Simulation summary

HfSi2 (space group Cmcm, no. 63), suspended 0.82 nm diameter [001]-oriented nanowire, 12 atoms per repeat, as Hf4Si8 | PBEsol + non-self-consistent spin-orbit coupling on rescaled r2SCAN geometries (remark: functionals differ widely on its moments) | electronic density of states at the Fermi energy, N(EF): 0.885 states/(eV atom)
RuAl (space group Pm-3m), randomly placed Pd atoms on Ru sites, 2.8 per 100 lattice sites, or 6% of the Ru sites | r2SCAN on PBEsol geometries | electronic density of states at the Fermi energy, N(EF): 0.73 states/(eV atom)
NbAs (space group I41md, no. 109), unsupported 2.95-nm-thick nanosheet with (001) faces, made, 20 atomic layers, unlike faces with the top one Nb-terminated, with 8.3 H atoms/nm² adsorbed in an ordered layer on the top face | r²SCAN (remark: magnetic here, unlike the bulk, perhaps spuriously; its moments are unsure; functionals differ widely on its moments; not relaxed again in its lowest spin state; another spin state competes) | DOS(EF) normalised by the number of atoms in the conductor: 0.189 states/(eV atom)
Nb (space group Im-3m, no. 229), F atoms randomly occupying interstitial sites, 6.0 per 100 lattice sites | GGA-PBEsol | electronic density of states at the Fermi energy, N(EF): 1.1 states/(eV atom)